Simulation summary

With WC, we obtain for LaZr5Al4 intermetallic in P4/mmm (remark: doubtful: it includes the strain energy of another functional's geometry) a formation energy of -0.32 eV per atom.